Bi3SbBrCl3 [C2/m] was studied in r2SCAN+rVV10, averaged at 300 K, where its direction-averaged hole mass equals 0.72 mₑ.

Within r2SCAN+D4, averaged at 300 K, chalcostibite-type CuSbSe2 is found to have a direction-averaged hole mass of 0.46 mₑ.

Within r2SCAN, averaged at 300 K, CdGe2O5 [P-1] is found to have a direction-averaged hole mass of 5.23 mₑ.

Na2Se4SiZn [I-42m] was studied in r2SCAN, averaged at 300 K, where its direction-averaged hole mass equals 0.97 mₑ.

Within r2SCAN+rVV10, averaged at 300 K, AgCs2I6Sb [Fm-3m] is found to have a direction-averaged hole mass of 0.32 mₑ.

BrO2PbSb [Cmcm] was studied in r2SCAN+rVV10, averaged at 300 K, where its direction-averaged hole mass equals 1.46 mₑ.

K2GeO3 [Cmc21] was studied in r2SCAN, averaged at 300 K, where its direction-averaged hole mass equals 20.098 mₑ.

CaIn2P2 [R-3m] was studied in r2SCAN, averaged at 300 K, where its direction-averaged hole mass equals 0.22 mₑ.

Within a calculation of effective masses (r2SCAN on HSE06's structure, without spin-orbit coupling), NaO2Sb [C2/c] is found to have a direction-averaged hole mass of 1.50 mₑ, a m_h* along the lightest direction of 0.78 mₑ, a hole effective mass in the heaviest direction of 2.88 mₑ, a hole DOS mass of 2.50 mₑ, a splitting between the top two valence bands at the VBM of 1.25 eV and a smallest energy separation to the next band among states near the valence band maximum of 0.87 eV.

Within r2SCAN+rVV10, averaged at 300 K, Mg5Sb2Si [R-3m] is found to have a direction-averaged hole mass of 0.32 mₑ.

In3LaO6 [R-3] was studied in r2SCAN, averaged at 300 K, where its direction-averaged hole mass equals 4.86 mₑ.

F2Mn2OSe2Sr2 [I4/mmm] was studied in r2SCAN, averaged at 300 K, where its direction-averaged hole mass equals 1.90 mₑ.

Within a calculation of effective masses (r2SCAN on HSE06's structure, without spin-orbit coupling), BiLi3O6Zn2 [C2/m] is found to have a direction-averaged hole mass of 3.07 mₑ, an electron density-of-states effective mass of 0.48 mₑ, a m*_e along the lightest axis of 0.47 mₑ, a m*_e along the heaviest axis of 0.56 mₑ, an energy separation to the next conduction band at the CBM of 4.02 eV and a hole DOS mass of 7.21 mₑ.

Ba2SSe [R-3m] was studied in a calculation of effective masses (r2SCAN on HSE06's structure, without spin-orbit coupling), where its direction-averaged hole mass equals 0.99 mₑ, its electron density-of-states effective mass equals 1.07 mₑ, its m*_e along the lightest axis equals 0.44 mₑ, its m*_e along the heaviest axis equals 0.44 mₑ, its energy separation to the next conduction band at the CBM equals 3.21 eV and its hole DOS mass equals 2.00 mₑ.

Al2Ga4O9 [C2/m] was studied in r2SCAN, averaged at 300 K, where its direction-averaged hole mass equals 3.80 mₑ.

Within a calculation of effective masses (r2SCAN on HSE06's structure, without spin-orbit coupling), SSeSn2 [Pmc2_1] is found to have a direction-averaged hole mass of 0.48 mₑ, an electron density-of-states effective mass of 0.49 mₑ, a m*_e along the lightest axis of 0.22 mₑ, a m*_e along the heaviest axis of 0.55 mₑ, an energy separation to the next conduction band at the CBM of 0.88 eV and a hole DOS mass of 0.56 mₑ.

Within r2SCAN+rVV10, averaged at 300 K, clausthalite (PbSe) is found to have a direction-averaged hole mass of 0.15 mₑ. In experiments on it, the hole mass is 0.34 m_e (300 K).

AlCuS4Zn2 [I-4] was studied in r2SCAN, averaged at 300 K, where its direction-averaged hole mass equals 1.43 mₑ.

TlCuO [I-4m2] was studied in r2SCAN, averaged at 300 K, where its direction-averaged hole mass equals 1.951 mₑ.

Within r2SCAN+U+rVV10, averaged at 300 K, Br6CrMnNa [P312] is found to have a direction-averaged hole mass of 2.81 mₑ.

Within r2SCAN, averaged at 300 K, BiMo2O8Rb [Pccm] is found to have a direction-averaged hole mass of 0.97 mₑ.

Within a calculation of effective masses (r2SCAN on HSE06's structure, without spin-orbit coupling), Cd4Li14O9 [C2/m] is found to have a direction-averaged hole mass of 0.39 mₑ, an electron density-of-states effective mass of 2.00 mₑ, a m*_e along the lightest axis of 0.49 mₑ, a m*_e along the heaviest axis of 32.22 mₑ, an energy separation to the next conduction band at the CBM of 1.74 eV and a hole DOS mass of 1.01 mₑ.

Al2SnS4 [I422] was studied in r2SCAN, averaged at 300 K, where its direction-averaged hole mass equals 0.85 mₑ.

F6TiTl2 [P-3m1] was studied in a calculation of effective masses (r2SCAN on HSE06's structure, without spin-orbit coupling), where its direction-averaged hole mass equals 1.68 mₑ, its electron density-of-states effective mass equals 16.66 mₑ, its m*_e along the lightest axis equals 12.18 mₑ, its m*_e along the heaviest axis equals 46.64 mₑ, its energy separation to the next conduction band at the CBM equals 0.03 eV and its hole DOS mass equals 5.10 mₑ.

LiInSi2O6 [C2/c] was studied in r2SCAN, averaged at 300 K, where its direction-averaged hole mass equals 5.02 mₑ.

Within r2SCAN+rVV10, averaged at 300 K, Cd7Cl2Se6 [Pm] is found to have a direction-averaged hole mass of 0.87 mₑ.

Within r2SCAN, averaged at 300 K, Ruddlesden-Popper O4Sr2Ti [I4/mmm] is found to have a direction-averaged hole mass of 1.74 mₑ.

Within r2SCAN+rVV10, averaged at 300 K, I2N2ThZr [Pmmn] is found to have a direction-averaged hole mass of 1.29 mₑ.

Within r2SCAN, averaged at 300 K, BaCu4O4Sr [I-4m2] is found to have a direction-averaged hole mass of 5.21 mₑ.

inverse spinel Ga2MgO4 [Imma] was studied in r2SCAN, averaged at 300 K, where its direction-averaged hole mass equals 1.85 mₑ.

Within r2SCAN+rVV10, averaged at 300 K, Pt2GeSiSe2 [R3] is found to have a direction-averaged hole mass of 0.36 mₑ.

BP [R3m] was studied in r2SCAN, averaged at 300 K, where its direction-averaged hole mass equals 0.417 mₑ.